Within HSE06, RhYTe [F-43m] is found to have a calculated Eg of 0.97 eV.

In2Si2O5 [Fm-3m] was studied in r²SCAN, where its calculated Eg equals 2.07 eV.

Within HSE06, Nb3CsO6 [Cm] is found to have a calculated Eg of 1.67 eV.

K2Mo3O10 [C2/c] was studied in r²SCAN, where its calculated Eg equals 3.74 eV.

Sc23CmTe12S24 [Pmm2] was studied in HSE06, where its calculated Eg equals 1.50 eV.

Within G0W0 with spin-orbit coupling, Nb2TeSe3I4 [P-1] is found to have a calculated Eg of 1.30 eV.

Nb13TlO33 [Pmmm] was studied in HSE06, where its calculated Eg equals 2.35 eV.

Within HSE06, Ba24PaZr2TcO32 [P4/mmm] is found to have a calculated Eg of 2.71 eV.

NiBe16Si16As32 [P2] was studied in HSE06, where its calculated Eg equals 1.19 eV.

Within r²SCAN+rVV10, 2H-MoS2 [P63/mmc] is found to have a calculated Eg of 1.03 eV.

Within GW (G0W0 from r²SCAN), ordered BSe0.5S0.5 [P2_1/m] (start: r²SCAN) is found to have a calculated Eg of 4.01 eV.

Within r²SCAN, Ti3Hf6Sc3AsTe23 [P3] is found to have a calculated Eg of 0.00 eV.

TaSc23Se24S24 [P1] was studied in r²SCAN, where its calculated Eg equals 0.00 eV.

ErAlO3 [Pnma] was studied in r²SCAN0 (remark: 4f levels left out), where its calculated Eg equals 8.97 eV.

Within HSE06, RbIn(CO3)(OH)2 [Cmcm] is found to have a calculated Eg of 5.25 eV.

Within r²SCAN, PbHgCd4O4(BO3)2 [Pnma] is found to have a calculated Eg of 0.84 eV.